Compound & Case & Functional & Remark & d$_{avg}$ of the bonds involved in the stretching mode [Å] \\
\hline
hydroxylated (101) face of α-cristobalite SiO$_2$ with 4.9 OH nm⁻² present as single silanols & band of the Si-O stretch of OH bonded to Hf and Si (mixed with the bend of OH bonded to Si; motion of the slab's own bonds; one mode per cell) at the reacting site after the step O-HfCl3* + Me2NNH2 → O-HfCl2(NHNMe2)* + HCl (earlier: HfCl4 binds at O-H and loses Cl as HCl), 1.6 nm² cell & PBEsol & the product may have lower forms & 1.672 \\